Relaxed structures from a DFT study of Be on In's site next to P on In's site in InP (F-43m)

They can include metastable forms, forms that only their symmetry keeps from distorting, and reference structures, such as a clean host or a free molecule. Many lattices were held, and may come from another functional. Learned potentials proposed many of the starting structures, and made any amorphous part.

A supercell with the defect (1 Be, 106 In and 109 P atoms, charge -1), relaxed in r2SCAN:
216
Lattice="0 0 17.7201 0 17.7203 0 -17.7203 0 0" pbc="T T T"
In -11.849 0.005 0.006
In -8.878 2.946 -0.001
In -11.878 5.865 0.028
In -5.86 5.863 0.011
In -14.788 8.838 0.013
In -8.864 8.843 0.007
In -2.937 8.827 0.014
In -11.849 11.834 -0.001
In -14.937 2.877 0.087
In -17.68 5.792 0.085
P -1.331 16.364 1.248
P -16.669 1.28 1.274
P -4.461 1.441 1.442
P -10.36 1.48 1.48
P -13.396 4.401 1.501
P -7.388 4.42 1.471
P -4.341 7.29 1.507
P -16.234 7.351 1.509
P -10.36 7.361 1.473
P -13.302 10.332 1.475
P -7.361 10.313 1.479
P -1.475 10.328 1.479
P -16.253 13.293 1.463
P -10.363 13.3 1.484
P -4.41 13.306 1.458
P -7.404 16.233 1.472
P -13.369 16.296 1.481
P -1.354 4.12 1.564
P -17.689 2.714 2.733
In -0.047 14.828 2.846
In -2.894 17.66 2.787
In -8.878 -0.001 2.946
In -14.937 0.09 2.872
In -11.867 2.947 2.947
In -5.91 2.926 2.927
In -5.862 8.812 2.939
In -14.781 11.821 2.943
In -8.845 11.825 2.941
In -2.952 11.817 2.944
In -11.864 14.805 2.935
In -5.892 14.775 2.937
In -2.825 5.787 2.989
In -8.871 5.891 2.953
In 0.001 8.846 2.957
In -11.794 8.883 2.953
In -14.784 5.909 3.076
P -1.37 1.549 4.123
P -13.398 1.503 4.399
P -7.389 1.47 4.42
P -10.365 4.422 4.422
P -4.43 4.406 4.406
P -7.377 7.37 4.419
P -16.242 10.335 4.428
P -4.429 10.334 4.421
P -10.314 10.356 4.431
P -13.295 13.292 4.422
P -7.376 13.309 4.422
P -1.465 13.32 4.383
P -16.262 16.231 4.383
P -10.369 16.259 4.422
P -4.378 16.266 4.371
P -16.311 4.501 4.48
P -13.252 7.429 4.453
P -1.446 7.365 4.457
In -17.686 0.08 5.792
In -2.83 2.984 5.788
In -11.88 0.03 5.864
In -5.862 0.011 5.866
In -8.871 2.953 5.891
In -14.795 3.083 5.894
In -11.805 5.923 5.923
In -5.895 5.896 5.897
In -14.749 8.889 5.925
In -8.843 8.864 5.901
In -2.95 8.851 5.893
In -11.8 11.835 5.905
In -5.904 11.82 5.895
In -0.005 11.83 5.88
In -14.781 14.777 5.882
In -8.864 14.793 5.889
In -2.937 14.782 5.878
In -17.613 5.989 5.988
P -16.237 1.511 7.344
P -4.344 1.505 7.293
P -1.451 16.31 7.303
P -10.36 1.472 7.36
P -13.257 4.449 7.423
P -7.377 4.418 7.371
P -1.446 4.455 7.362
P -10.313 7.393 7.395
P -4.427 7.377 7.378
P -7.372 10.344 7.385
P -1.478 10.346 7.373
P -13.271 10.37 7.399
P -16.249 13.299 7.37
P -10.327 13.315 7.383
P -4.42 13.307 7.364
P -13.307 16.249 7.369
P -7.365 16.268 7.356
P -16.206 7.485 7.484
In -14.79 0.016 8.833
In -8.865 0.006 8.843
In -2.939 0.012 8.828
In -5.863 2.937 8.815
In -0.001 2.955 8.843
In -5.907 14.777 8.843
In -0.007 14.804 8.818
In -11.798 2.952 8.88
In -14.748 5.924 8.886
In -8.842 5.9 8.866
In -2.949 5.891 8.851
In -11.807 8.868 8.868
In -5.897 8.859 8.86
In -0.008 8.922 8.922
In -14.769 11.838 8.868
In -8.857 11.824 8.856
In -2.955 11.823 8.852
In -11.822 14.785 8.856
P -13.304 1.474 10.33
P -7.362 1.478 10.316
P -1.475 1.478 10.328
P -16.243 4.428 10.332
P -4.428 4.419 10.334
P -7.371 7.383 10.346
P -1.477 7.371 10.346
P -10.325 10.344 10.345
P -4.42 10.335 10.338
P -13.29 13.311 10.349
P -7.378 13.299 10.332
P -1.469 13.306 10.316
P -16.25 16.252 10.322
P -10.348 16.262 10.341
P -4.42 16.254 10.311
P -10.315 4.429 10.355
P -13.271 7.397 10.369
P -16.238 10.389 10.389
In -11.85 0 11.833
In -14.781 2.944 11.82
In -8.846 2.94 11.826
In -2.951 2.944 11.818
In -11.799 5.904 11.834
In -5.902 5.894 11.822
In -0.004 5.878 11.83
In -2.955 8.848 11.825
In -14.769 8.868 11.837
In -8.856 8.856 11.823
In -11.816 11.816 11.816
In -5.907 11.811 11.811
In -14.782 14.784 11.825
In -8.87 14.771 11.807
In -2.955 14.767 11.801
In -5.891 17.718 11.812
In -0.011 17.714 11.814
In -0.006 11.859 11.86
P -16.252 1.463 13.292
P -10.364 1.484 13.3
P -4.408 1.458 13.308
P -13.295 4.422 13.291
P -7.373 4.419 13.311
P -1.463 4.381 13.322
P -16.249 7.37 13.298
P -10.326 7.382 13.314
P -4.418 7.36 13.31
P -13.29 10.348 13.31
P -7.377 10.331 13.3
P -1.469 10.314 13.307
P -16.258 13.341 13.338
P -10.344 13.297 13.297
P -4.429 13.282 13.283
P -7.39 16.245 13.28
P -1.483 16.228 13.282
P -13.339 16.266 13.334
In -0.044 2.844 14.829
In -11.864 2.935 14.804
In -5.889 2.934 14.78
In -14.779 5.884 14.776
In -8.862 5.888 14.791
In -2.934 5.875 14.787
In -5.906 8.84 14.778
In -0.007 8.817 14.806
In -11.82 8.856 14.784
In -14.781 11.827 14.78
In -8.87 11.807 14.77
In -2.955 11.799 14.767
In -17.709 14.842 14.843
In -11.838 14.772 14.771
In -5.918 14.757 14.757
In -14.864 17.694 14.85
In -8.881 17.715 14.758
In -2.91 17.714 14.802
P -7.405 1.471 16.234
P -16.262 4.387 16.229
P -13.305 7.37 16.249
P -16.249 10.325 16.249
P -7.39 13.279 16.245
P -1.483 13.28 16.228
P -10.358 16.248 16.248
P -4.44 16.225 16.225
P -13.369 1.482 16.297
P -10.368 4.423 16.257
P -4.371 4.366 16.272
P -1.449 7.301 16.314
P -7.364 7.354 16.269
P -10.348 10.34 16.262
P -4.419 10.309 16.254
P -13.338 13.334 16.264
P -1.326 1.246 16.367
P -16.438 16.415 16.413
In -2.883 2.785 17.671
In -5.892 11.811 17.717
In -0.01 11.814 17.715
In -14.864 14.849 17.692
In -8.88 14.758 17.714
In -2.912 14.799 17.712
Be -0.081 17.646 17.653
In -5.934 17.689 17.689
